Within HSE06 on r2SCAN geometries, an O atom (bonded to 1 In and 3 Zn; 3.42 Å from the defect) at an O vacancy (charge +2; the missing O was bonded to 1 In and 3 Zn; nearest metals Zn at 2.0 Å, Zn at 2.2 Å, Zn at 2.5 Å, In at 2.6 Å and In at 3.3 Å) in indium zinc oxide (amorphous, 1 In per 5 Zn) (remark: such values missed their lab check; a learned potential made the glass) is found to have a quadrupole coupling C_Q of ¹⁷O of 2.93 MHz.
H3O⁺-assisted hydrolysis of the Ge–N bond of GeF3-NHGe(OH)3 (a model cluster for the oxidized germanium nitride surface) in water (microsolvated by 3 extra waters, 1 mol/L etchant, associative route) was studied in ωB97M-V/C-PCM//B3LYP-D4 (remark: this method missed its lab check; in ωB97M-V/SMD it lies below a neighboring minimum, so is no barrier from that side; probably too high, as the hydronium must stay beside the bond), where its Gibbs energy of the first transition state relative to the separated reactants (Ge-O forms, 25 °C) equals 40.8 kJ/mol and its Gibbs energy of the third transition state relative to the separated reactants (H transfer, 25 °C) equals 18.9 kJ/mol.
the saddle point for N diffusing into ferromagnetic Ni(111) (N at 2.1 at./nm², between its strongest binding sites 0 to 2.15 Å and 2.15 to 4.3 Å under the surface) was studied in rev-vdW-DF2, where its height of N above the clean surface's top atoms equals -2.12 Å, its distance from N to the nearest Ni equals 1.69 Å, its Bader charge of N equals -0.84 e and its change in the slab's magnetic moment equals -3.0 μB.
Within optB88-vdW//rev-vdW-DF2, the reaction RhCl(PF3)2* → Rh(PF3)2* + Cl* on Rh(111) precovered with 15.9 Zn per nm² (1.57 nm² cell) (remark: the same calculation in rev-vdW-DF2 missed its lab check on clean surfaces' barriers; it may split as it lands) is found to have an activation barrier from the adsorbed reactant of 0.10 eV.
Within LAK on r2SCAN geometries, a Ga atom (bonded to 5 O at 1.90 to 1.93 Å) in indium gallium oxide (amorphous, 1 In per 5 Ga) (no defects, quench #4) (remark: such values missed their lab check; a learned potential made the glass) is found to have a quadrupole coupling C_Q of ⁷¹Ga of 20.1 MHz.
Within HSE06 on r2SCAN+rVV10 geometries, antipolar o-Hf0.5Zr0.5O2 (Pbca) with 3.12% of cation sites occupied by Si and 3.12% by Ce (no applied stress, one SQS realization with cell contents Hf15Zr15SiCeO64) (remark: not checked against measurements) is found to have a highest filled level relative to the polar Pca21 phase's (aligned at the anions) of 0.06 eV and a lowest empty level relative to the polar Pca21 phase's (aligned at the anions) of 0.09 eV.
Within ωB97M-V/SMD//B3LYP-D4, Zr-O bond breaking by H2O in the water-solvated ZrF3-OZr(OH)3 cluster model of ZrO2 (hydrolytic cleavage in neat water with 3 additional explicit waters) (remark: this method missed its lab check; the change with temperature is unreliable; the metal has fewer neighbors than in many solids, so may react far more easily than its film; the metal may hold too few waters; ωB97M-V's barriers on metals are below measured ones; forms with a further bridge, which can be much lower, were left out) is found to have a Gibbs energy barrier at 80 °C (largest rise from the reactants or any minimum reached first) of 50.5 kJ/mol, a log10 of the Eyring rate per bond in s⁻¹ (80 °C, in pure water) of 5.4 and a log10 of the Eyring rate per bond in s⁻¹ (160 °C, in pure water) of 6.9.
the reaction AlH3(N(CH3)3)* → AlH2(N(CH3)3)* + H* on Al-terminated Al3Ti(110) precovered with 15.0 F per nm² (cell cross-section 1.4 nm^2) was studied in harmonic transition-state theory on optB88-vdW//rev-vdW-DF2 (remark: the same calculation in rev-vdW-DF2 missed its lab check on clean surfaces' barriers; the surface itself rearranges; the layer rearranges into a lower form than its reference; an adsorbed state may be short-lived; it may split as it lands; the layer has a lower arrangement that the search missed; the barrier may be far too high, as the path may not begin at the reactant's lowest pose; counts from the reactant's rearranged layer; the top may be too high, as its layer is in a higher form than the reactant's; may include a further rebuilding of the surface; may be too fast, as any rise to the separated fragments isn't counted), where its log10 of the forward rate constant in s⁻¹ (200 °C) equals 1.2, its log10 of the forward rate constant in s⁻¹ (300 °C) equals 3.0 and its log10 of the forward rate constant in s⁻¹ (400 °C) equals 4.3.
the product complex of the gas-phase protolysis HfF3I + HI → HfF2I2 + HF (singlet) was studied in ωB97X-D3(BJ), where its Hf-F distance (bond that the reaction breaks) equals 2.43 Å, its Hf-F Mayer bond order (bond that the reaction breaks) equals 0.22, its H-I distance (bond that the reaction breaks) equals 2.55 Å, its H-I Mayer bond order (bond that the reaction breaks) equals 0.09, its Hf-I distance (bond that the reaction forms) equals 2.73 Å and its Hf-I Mayer bond order (bond that the reaction forms) equals 0.94.
an O vacancy with added 2 H near the interface of amorphous SiO2 on amorphous InGaZnO4 (5.6 Å into the amorphous SiO2 from interface 2) was studied in HSE (remark: one site in one model), where its net spin moment (charge state 0) equals 0.00 μB.
Within r2SCAN+rVV10//rev-vdW-DF2, Al(CH3)2Cl(ads) on RuAl(110) with Al/Ru termination (remark: the same calculation in rev-vdW-DF2 missed its lab check; some starts fell apart, so it may be short-lived; the slab's lower magnetic state isn't used) is found to have an adsorption energy (negative if bound) of -2.24 eV and a formation energy (against Al(s), CH4(g), HCl(g) and H2(g)) of -2.01 eV.
An O atom (bonded to 3 In and 1 Zn; to 4 In and 1 Zn without the defect; 2.87 Å from the defect) at an O vacancy holding one H (charge -1; as H on metal; the missing O was bonded to 4 In; nearest metals In at 1.6 Å, In at 2.0 Å, In at 2.3 Å, In at 2.7 Å and In at 3.8 Å) in amorphous In-Ga-Zn oxide (In:Ga:Zn = 4:1:1) was studied in HSE06 on r2SCAN geometries (remark: such values missed their lab check; a learned potential made the glass; it may ionize in a larger cell; metals trap two of the electrons, and in HSE06 such forms are almost never as stable as charge +1), where its quadrupole coupling C_Q of ¹⁷O equals 0.64 MHz.
the gas-phase dissociative ionization e⁻ + ZrCp(NMe2) → ZrCp + NMe2⁺ (rearranged) + 2 e⁻ was studied in PBE0-D3(BJ)//ωB97X-D3(BJ) (remark: not checked against measurements; a ground state's spin is unsure), where its thermochemical threshold energy at 0 K equals 9.53 eV.
The fluorine interstitial (F_i) in c-In2O3 (charge 0, C1 symmetry, local vibrational mode: the highest of 2, mostly of atoms other than the defect's F) was studied in r²SCAN (remark: its lab check passed, but had no case like this), where its isotope shift of the harmonic wavenumber (¹⁸O in place of ¹⁶O at an O 2.47 Å from the defect's F) equals -21.5 cm-1.
Within RPBE on rescaled r2SCAN geometries, oxygen trapped by the carbon vacancy in hexagonal C2 Si1 Ti3 [P63/mmc, #194] (O coordinated by 6 Ti) (remark: not checked against measurements; the lowest interstitial has a host atom off its site, which may take a high barrier to reach) is found to have a binding energy of interstitial O to the vacancy (positive if they attract, without zero-point energy) of 3.07 eV and a binding energy of interstitial O to the vacancy (positive if they attract, with zero-point energy from r2SCAN) of 3.07 eV.
The band of the Hf-C stretch of CH3 bonded to Hf (mixed with the Hf-O stretch of O bonded to C and Hf; one mode per cell) at the reacting site after the step O-H* + Hf(MeCp)2Me(OMe) → O-Hf(MeCp)Me(OMe)* + MeCpH on α-cristobalite SiO2(101) with 4.9 single silanols per nm² (1.6 nm² cell) was studied in r2SCAN+rVV10 (remark: such values missed their lab check in r2SCAN+rVV10; the product may have lower forms), where its harmonic wavenumber equals 487 cm-1.
The etch step CF3I(g) → CF3 (on 1 O) + I (on 1 Ge) (CF3I breaking its C-I bond) on pristine rutile GeO2(110) (supercell cross-section 1.07 nm²) was studied in HSE06-D3(BJ)//r2SCAN+rVV10 (remark: not checked against measurements; sensitive to the slab's thickness), where its activation barrier (from the adsorbed state) equals 1.92 eV, its transition-state energy (relative to the separated reactants) equals 1.16 eV, its reverse barrier equals 3.08 eV and its overall barrier (largest rise from any state to a later one) equals 1.92 eV.
An In atom (bonded to 5 O; to 6 O without the defect; 2.14 Å from the defect) at an O vacancy (charge 0; the missing O was bonded to 4 In; nearest metals In at 1.7 Å, In at 2.1 Å, In at 2.1 Å, In at 2.3 Å and Ga at 3.3 Å) in a-InGaZnO (In:Ga:Zn = 3:2:1) was studied in LAK on r2SCAN geometries (remark: such values missed their lab check, which had only other elements; a learned potential made the glass), where its quadrupole coupling C_Q of ¹¹⁵In equals 223 MHz.
A Ga atom (neighbours O at 1.77, 1.81, 1.86 and 1.90 Å; nearest metal Ga at 2.82 Å; 5.41 Å from the defect) at an O vacancy holding one H (charge 0; as H on metal; the missing O was bonded to 3 Ga; nearest metals Ga at 1.5 Å, Ga at 2.0 Å, Ga at 3.0 Å, Ga at 3.2 Å and Ga at 3.3 Å) in amorphous Ga2O3 was studied in LAK on r2SCAN geometries (remark: not checked against measurements; a learned potential made the glass; the isotropic part lacks core polarization; this form is never the stable one in HSE06), where its isotropic ⁶⁹Ga hyperfine coupling equals 55.6 MHz, its principal ⁶⁹Ga hyperfine value (smallest in size) equals 53.7 MHz, its principal ⁶⁹Ga hyperfine value (middle in size) equals 53.8 MHz and its principal ⁶⁹Ga hyperfine value (largest in size) equals 59.3 MHz.
The reaction O-H* + ZnEt2 → O-ZnEt* + C2H6 (first ligand exchange) on amorphous Al2O3 surface with an OH density of 7.2 nm⁻² (periodic surface cell, 1.11 nm²) was studied in transition-state theory on r2SCAN+rVV10 (remark: this method missed its lab check on barriers; one patch of a glass that a learned potential made), where its log10 of the rate constant of crossing the barrier in s⁻¹ (from the adsorbed state, 100 °C) equals 8.4, its log10 of the rate constant of crossing the barrier in s⁻¹ (from the adsorbed state, 200 °C) equals 9.2, its log10 of the rate constant of crossing the barrier in s⁻¹ (from the adsorbed state, 300 °C) equals 9.7 and its log10 of the rate constant of crossing the barrier in s⁻¹ (from the adsorbed state, 400 °C) equals 10.1.
ferroelectric t-PbZr0.5Ti0.5O3(001) (P4mm) between (001)-oriented platinum plates with no voltage across them (16 cation planes thick, ending in (Zr,Ti)O2 below and PbO above, ordered alloy, fcc Pt strained to fit the film, abrupt single-domain model, at the top electrode) was studied in RPBE on r2SCAN+rVV10 geometries (remark: the same calculation in r2SCAN+rVV10 missed its lab check; includes any change in the interface's bonding), where its change in the electron barrier on polarization switching (pointing away from the electrode minus toward it) equals 0.76 eV.
Within BEEF-vdW on rescaled rev-vdW-DF2 geometries, outward Cl diffusion at IrSi(011) (Si-terminated) (with b < a < c, Cl loading of 1.3 atoms/nm², from the most stable site in the first 2.15 Å beneath the surface out to the most stable surface site) (remark: not checked against measurements; a host atom moved far off its site; metastable, as a structure with a displaced host atom lies over 1 eV lower; a whole plane shifted sideways, so it may depend on the slab's size; a lower minimum on the inner side makes the barrier from there higher; the saddle leads to a state with a displaced host atom; not the effective barrier, as the route passes a lower minimum that would trap the atom) is found to have an energy of the saddle point relative to the starting site (without zero-point energy) of 0.40 eV.
Within rev-vdW-DF2, the reaction IrH(PF3)4* → Ir(PF3)4* + H* on Ir(111) precovered with 3.7 N per nm² (1.61 nm² cell) (remark: this method missed its lab check on clean surfaces' barriers; the barrier may be too low, as DFT didn't follow the whole path; any barrier to entering the layer is left out) is found to have an energy of the transition state relative to the gas-phase reactant of -0.15 eV.
Within HSE06 (relaxed in HSE06), V_O in a-In-Nb-O (In:Nb = 5:1) (remark: a learned potential made the glass; not checked against measurements; the RPA puts such levels lower in energy; single trapped electrons weren't searched, and may be lower in hybrids; at some sites another trap is over 1 eV lower) is found to have a standard deviation over sites of the transition level (+2/0, with both charges kept at one site) of 0.29 eV.
Within LAK with a full core hole on r2SCAN geometries, an O atom (neighbours Ga at 1.91 Å (which has 4 O), Zn at 1.96 Å (4 O), Zn at 2.04 Å (4 O), Zn at 2.07 Å (4 O); 2.21 Å from the defect) at an O vacancy (charge +2; the missing O was bonded to 2 Ga and 2 Zn; nearest metals Ga at 2.1 Å, Zn at 2.2 Å, Zn at 2.4 Å, Ga at 2.4 Å and Zn at 3.2 Å) in a-InGaZnO (In:Ga:Zn = 2:1:3) (remark: such values missed their lab check; a learned potential made the glass) is found to have a shift of the onset of the O K-edge absorption (relative to the same atom without the defect) of 0.14 eV and a shift of the centroid of the O K-edge absorption (relative to the same atom without the defect) of 0.17 eV.
Ta on Ga's site in zinc-blende GaP [F-43m] (net spin 0 μB at charge +2 and 1 μB at charge +1) was studied in DD-r2SCAN + one-dimensional multiphonon theory with HSE06 coupling (remark: other routes probably dominate; such values missed their lab check badly, and real capture can be far faster), where its direct multiphonon capture cross-section at 300 K (hole capture at charge +1) equals 4.9e-20 cm².
Within r²SCAN, Zr at the Σ19 (331) symmetric tilt boundary about the [1-10] axis in fcc Cu (most stable solute configuration, Γ = 1/1.11 atoms/nm²) is found to have a shortest Zr-Cu distance from the solute of 2.48 Å, a Bader charge of the Zr solute of 1.60 e and a Voronoi volume of the Zr solute of 14.8 Å³.
Within harmonic transition-state theory on r2SCAN+rVV10//rev-vdW-DF2, the surface reaction SiCl4* → SiCl3* + Cl* on silicon-terminated tetragonal MoSi2(112) precovered with 2.4 (CH3)3CN/nm² (cell cross-section 1.65 nm^2) (remark: the same calculation in rev-vdW-DF2 missed its lab check on clean surfaces' barriers; the barrier may be too high, as the path starts above the reactants' lowest state; the surface itself rearranges; the layer rearranges into a higher form than its reference, and a lower one may exist; the barrier may be too low, as DFT didn't follow the whole path; may be too fast, as any rise to the separated fragments isn't counted) is found to have a log10 of the forward rate constant in s⁻¹ (200 °C) of -6.4, a log10 of the forward rate constant in s⁻¹ (300 °C) of -2.9, a log10 of the forward rate constant in s⁻¹ (400 °C) of -0.5 and a log10 of the reaction probability per collision from the gas (300 °C, if the layer doesn't block it) of -15.5.
Within optB88-vdW//rev-vdW-DF2, CH3O on MeCp-covered Ru(0001) (MeCp coverage 1.9 nm⁻²) (cell cross-section 1.59 nm^2) (remark: the same calculation in rev-vdW-DF2 missed its lab check on clean surfaces) is found to have a formation energy (against CH4(g), H2O(g) and H2(g)) of 0.32 eV.
TS2 for aqueous cleavage of the Si-Si bond of Si(SiH3)(OH)2-SiH3 (silicon cluster model) by HF2⁻ (1 further explicit water, etchant at 1 mol/L, associative path; at this point: Si-Si breaks) was studied in ωB97M-V/SMD//B3LYP-D4, where its Si-Si Wiberg bond order (bond to the leaving group) equals 0.20, its intrinsic atomic orbital charge on the central Si equals 1.52 e and its intrinsic atomic orbital charge on the leaving Si equals -0.23 e.
The reaction Si-O + HF → Si-F + H-O of one molecule with one Si-O bond in amorphous-phase CaMgSi2O6 (single reaction site chosen for low E_product, 1.91 Å bond, first shell of attacked Si: 5 O, of leaving O: 2 Si and 1 Mg, θ at O = 93° and 138° relative to the bond) was studied in r2SCAN on r2SCAN+rVV10 geometries (remark: the same calculation in r2SCAN+rVV10 missed its lab check on reaction energies; a learned potential made the glass; other bonds change too; the search is unsure in glasses with a metal; the molecule splits at another bond first), where its reaction energy (from the free gas and the empty glass, negative if favourable) equals -1.26 eV.
One impact of a neutral 25 eV Ar atom on single WS2 sheet (polar angle 0°, impact parameter 1.08 Å relative to the outermost S and 1.12 Å relative to W 1.6 Å below the top, 0 K, depth referenced to the highest host atom (negative above)) was studied in r2SCAN molecular dynamics (remark: one trajectory, not a mean), where its depth of the projectile (at 67.4 fs) equals -0.47 Å, its depth of the projectile (at 85.5 fs) equals -1.11 Å, its depth of the projectile (at 100.3 fs) equals -1.76 Å, its depth of the projectile (at 127 fs) equals -3.06 Å and its depth of the projectile (at 140 fs) equals -3.70 Å.